First-principles data

CuZr$_2$ (001) surface (I4/mmm, No. 139), film thickness 11.0 Å
functional: DFT-LDA
computed E$_g$: 0.00 eV
lab value: bulk CuZr2 (I4/mmm): band gap 0 eV (a metal, no gap)

diamond-cubic Ge
functional: B3LYP
computed E$_g$: 0.47 eV

Cd$_3$F$_2$Cl$_4$ (I4/mmm, No. 139)
functional: DFT (PBEsol)
computed E$_g$: 2.40 eV

ilmenite-type KSbO$_3$
functional: DFT (PBEsol)
computed E$_g$: 2.87 eV

TaMoS$_4$ (Pm, No. 6), 2D slab, thickness of 2 layers
functional: PW91
computed E$_g$: 0.00 eV

CdP$_2$ (I4$_1$22, No. 98)
functional: r2SCAN meta-GGA
computed E$_g$: 0.98 eV
lab value: CdP2 (phase not stated): band gap 1.93 eV (approximate)

Na$_3$OCl (Pm-3m, No. 221)
functional: HSE06@PBE
computed E$_g$: 3.67 eV

RbO$_3$Cl (11-20) surface (R3m, No. 160), film thickness 6.1 Å
functional: HSE06@PBE
computed E$_g$: 6.72 eV

Sc$_3$Al$_2$N$_5$ (110) surface (I4/mmm, No. 139), film thickness 6.5 Å
functional: DFT (PBEsol)
computed E$_g$: 0.94 eV

HfSiO$_4$ (010) surface (Cmmm, No. 65), film thickness 13.1 Å
functional: DFT (PBEsol)
computed E$_g$: 1.52 eV
lab value: bulk HfSiO4 (amorphous): band gap 6.0 eV

HfTiO$_4$ (I4$_1$md, No. 109)
functional: DFT (PBE)
computed E$_g$: 2.36 eV
lab value: HfTiO4 (orthorhombic, Pbcn): optical gap 3.42 eV (film, annealed, indirect allowed transition, XPS Hf:Ti 0.38:0.62, optical absorption)

OsSb$_2$ (100) surface (Pnnm, No. 58), film thickness 6.0 Å
functional: r2SCAN meta-GGA
computed E$_g$: 0.00 eV
lab value: bulk OsSb2 (Pnnm): band gap 0.2 eV